Within DFT-LDA, rhombohedral Bi in R-3m (+1.5% uniaxial strain along [1-100]) is found to have a frequency of the lowest Γ-point optical mode (negative values denote imaginary frequencies) of 50.68 cm^-1.
Within PET-MAD-S 1.6 (machine-learned potential), AgZrCd in No. 194 is found to have a frequency of the lowest Γ-point optical mode (negative values denote imaginary frequencies) of 50.30 cm^-1.
CuCo3N in No. 221 was studied in SOGGA11, where its frequency of the lowest Γ-point optical mode (negative values denote imaginary frequencies) equals 152.7 cm^-1.
Within hybrid DFT (HSE06), phi-AgIn2 in I4/mcm (at 0.5 GPa) is found to have a frequency of the lowest Γ-point optical mode (negative values denote imaginary frequencies) of 53.15 cm^-1.
Ga2Rh3Mo in No. 123 was studied in PET-OMat-S (machine-learned potential), where its frequency of the lowest Γ-point optical mode (negative values denote imaginary frequencies) equals 84.95 cm^-1.
NbZn2Ag in P4/mmm was studied in hybrid DFT (HSE06), where its frequency of the lowest Γ-point optical mode (negative values denote imaginary frequencies) equals 93.21 cm^-1.
Within DFT (r2SCAN), LaRa2SbO6 in No. 148 (under uniaxial strain of +1.5% in the [11-20] direction) is found to have a frequency of the lowest Γ-point optical mode (negative values denote imaginary frequencies) of 23.34 cm^-1, a relative permittivity ε_r (electronic contribution, averaged over directions) of 4.063 and an isotropically averaged refractive index n(λ → ∞) of 2.016.
Within hybrid DFT (HSE06), Al3Ru2 in No. 164 is found to have a frequency of the lowest Γ-point optical mode (negative values denote imaginary frequencies) of 136.9 cm^-1.
Within DFT (PBEsol), HfLaN2I in No. 11 (at a pressure of 2 GPa) is found to have a frequency of the lowest Γ-point optical mode (negative values denote imaginary frequencies) of 54.16 cm^-1.
Cs2TeI4 in No. 139 was studied in DFT (PBEsol), where its frequency of the lowest Γ-point optical mode (negative values denote imaginary frequencies) equals 13.42 cm^-1, its relative permittivity ε_r (electronic contribution, averaged over directions) equals 4.052 and its isotropically averaged refractive index n(λ → ∞) equals 2.013.
Within DFT (PBEsol), CrWB2 in No. 38 is found to have a frequency of the lowest Γ-point optical mode (negative values denote imaginary frequencies) of 226.6 cm^-1.
Within SevenNet-0 (machine-learned potential), SnCu2MgSe4 in No. 82 (applied [110]–[001] shear of +4.5%) is found to have a frequency of the lowest Γ-point optical mode (negative values denote imaginary frequencies) of 47.14 cm^-1.